Calculations on alpha-Fe2O3 in R-3c with r2SCAN yield a volumetric mass density of 5.32 g/cm³, an E_hull (compound itself excluded from the hull) of -80 meV per atom and an E_coh per atom of 5.26 eV/atom. In experiments on it, the density is 5.2749 g/cm³ (rhombohedral, 300 K) and the cohesive energy is 4.97 eV per atom (rhombohedral, atomization enthalpy at 298 K, thermochemical cycle). With r2SCAN, we obtain for CuBeSi3 in P3m1 a volumetric mass density of 3.29 g/cm³, an E_hull (compound itself excluded from the hull) of 44 meV per atom, an E_coh per atom of 4.35 eV/atom and a Fermi-level density of states of 0.11 per eV per atom. With r2SCAN+rVV10, we obtain for In3TeS2Cl3 in Cmc21 a volumetric mass density of 4.22 g/cm³, an E_hull (compound itself excluded from the hull) of 60 meV per atom and an E_coh per atom of 3.24 eV/atom. Calculations on NdMgSb2 in Pbcm with optB86b-vdW yield a volumetric mass density of 6.32 g/cm³, an E_hull (compound itself excluded from the hull) of 23 meV per atom and a Fermi-level density of states of 0.17 per eV per atom. With r2SCAN+U, we obtain for RbNiO2 in Pbca a volumetric mass density of 4.56 g/cm³ and an E_hull (compound itself excluded from the hull) of 56 meV per atom. Calculations on LiCaCuSiS4 in P21/c with r2SCAN yield a volumetric mass density of 2.80 g/cm³, an E_hull (compound itself excluded from the hull) of 24 meV per atom and an E_coh per atom of 4.26 eV/atom. With r2SCAN, we obtain for ZnBe15O16 in P-4m2 a volumetric mass density of 3.34 g/cm³, an E_hull (compound itself excluded from the hull) of 28 meV per atom and an E_coh per atom of 6.11 eV/atom. Calculations on N2O4ScSi2Y in P-1 with r2SCAN yield a volumetric mass density of 3.77 g/cm³, an E_hull (compound itself excluded from the hull) of 60 meV per atom and an E_coh per atom of 6.66 eV/atom.